| compound | space group | case | theory | remark | result |
|---|---|---|---|---|---|
| Y4CS3 | I4/mmm | I substituting for S (site 1 of 2), 1 in 12 | WC | - | average DOS within approximately ±0.4 eV of the Fermi level 0.326 states/eV per atom |
| lanthanum copper arsenide LaCuAs | Cmcm, No. 63 | - | PBEsol | - | average DOS within approximately ±0.4 eV of the Fermi level 0.621 states/eV per atom |
| NbPd<sub>6</sub>Cu intermetallic | P4/mmm, No. 123 | - | BEEF-vdW | - | average DOS within approximately ±0.4 eV of the Fermi level 0.744 states/eV per atom |
| Sc3Zr | C2/m | - | HSE06 | - | average DOS within approximately ±0.4 eV of the Fermi level 1.203 states/eV per atom |
| UNi<sub>4</sub>Al intermetallic | F-43m, No. 216 | - | mBEEF | - | average DOS within approximately ±0.4 eV of the Fermi level 1.732 states/eV per atom |
| Y3Ag8 | C2/m | - | r2SCAN | - | average DOS within approximately ±0.4 eV of the Fermi level 0.459 states/eV per atom |
| Au<sub>3</sub>Mg<sub>4</sub> intermetallic | Fmmm, No. 69 | - | LDA | - | average DOS within approximately ±0.4 eV of the Fermi level 0.321 states/eV per atom |
| IrRh2Pt12 | I4/m | - | PBEsol | - | average DOS within approximately ±0.4 eV of the Fermi level 1.514 states/eV per atom; energy of mixing ΔE<sub>mix</sub> (reference states: RhPt<sub>4</sub> and IrPt<sub>4</sub>, both in space group I4/m) -1.452 meV per atom |
| Co<sub>6</sub>Ga<sub>5</sub>Al intermetallic | Cmmm, No. 65 | neutral cobalt-site vacancy (V<sub>Co</sub>) (next to 1 Al and 7 Ga), supercell of 36 atoms | PBEsol | - | average DOS within approximately ±0.4 eV of the Fermi level 0.538 states/eV per atom |
| Pd3Te4 | Fd-3m | S substituting for Te, 3.12% S | vdW-DF3-opt1 | - | average DOS within approximately ±0.4 eV of the Fermi level 0.557 states/eV per atom |
| CaLa<sub>3</sub>Pt<sub>8</sub> intermetallic | R3m, No. 160 | - | r2SCAN+D3(BJ)-ATM+SOC | - | average DOS within approximately ±0.4 eV of the Fermi level 0.513 states/eV per atom |
| GaTa<sub>4</sub>Se<sub>4</sub>S<sub>4</sub> | F-43m, No. 216 | - | PBEsol | - | average DOS within approximately ±0.4 eV of the Fermi level 0.517 states/eV per atom; highest Gamma-point phonon wavenumber of the calculated cell 403.5 cm⁻¹ |
| Sc3Cu4Si4 | C2/m | Al substituting for Si (3-fold site), 1 in 12 | LDA | - | average DOS within approximately ±0.4 eV of the Fermi level 0.319 states/eV per atom |
| SrIrIn6 | Pmma | neutral Sr-on-In antisite (site 1 of 5), 32-atom cell | HSE06 | - | average DOS within approximately ±0.4 eV of the Fermi level 0.271 states/eV per atom |
| ZrHfCN | P3m1, No. 156 | - | HISS+SOC | - | average DOS within approximately ±0.4 eV of the Fermi level 0.178 states/eV per atom |
| zirconium titanium nitride Zr<sub>5</sub>Ti<sub>2</sub>N<sub>7</sub> | I4/mmm, No. 139 | niobium-for-titanium substitution (Nb<sub>Ti</sub>), with 25% niobium | LDA | - | average DOS within approximately ±0.4 eV of the Fermi level 0.396 states/eV per atom |
| Ti2Pd9Al | P4/mmm | Ga substituting for Al, 1 in 4 | r2SCAN | - | average DOS within approximately ±0.4 eV of the Fermi level 0.439 states/eV per atom |
| vanadium telluride V<sub>9</sub>Te<sub>8</sub> | P1, No. 1 | bismuth-for-vanadium substitution (Bi<sub>V</sub>) (site 1 of 9), substitution level 1/18 | LDA | doubtful | average DOS within approximately ±0.4 eV of the Fermi level 0.997 states/eV per atom; degree of spin polarisation around E<sub>F</sub> 22.80 %; total magnetic moment per cell 19.3 μ_B; highest spin moment of any atom 2.207 μ_B |
| L12 Pt<sub>3</sub>Ti | Pm-3m, No. 221 | - | r2SCAN+SOC | - | average DOS within approximately ±0.4 eV of the Fermi level 0.662 states/eV per atom |
| palladium bismuth arsenide PdBiAs | P2<sub>1</sub>3, No. 198 | - | rVV10 | - | average DOS within approximately ±0.4 eV of the Fermi level 0.429 states/eV per atom |
| silver thallium oxide AgTlO<sub>2</sub> | R-3m, No. 166 | gold-for-silver substitution (Au<sub>Ag</sub>), with 6.25% gold | r2SCAN | doubtful | average DOS within approximately ±0.4 eV of the Fermi level 0.233 states/eV per atom |
| lanthanum rhodium gallium arsenide La<sub>2</sub>Rh<sub>4</sub>GaAs<sub>3</sub> | C222, No. 21 | - | TM | - | average DOS within approximately ±0.4 eV of the Fermi level 0.652 states/eV per atom |
| Mo<sub>3</sub>TaSe<sub>7</sub>Te | Cm, No. 8 | neutral molybdenum-site vacancy (V<sub>Mo</sub>) (next to 5 Se and 1 Te), supercell of 24 atoms | HSE12s | - | average DOS within approximately ±0.4 eV of the Fermi level 0.286 states/eV per atom |
| SrAu<sub>3</sub>Ag<sub>2</sub> intermetallic | P6/mmm, No. 191 | copper-for-gold substitution (Cu<sub>Au</sub>), substitution level 1/18 | r2SCAN+D4+SOC | - | average DOS within approximately ±0.4 eV of the Fermi level 0.367 states/eV per atom |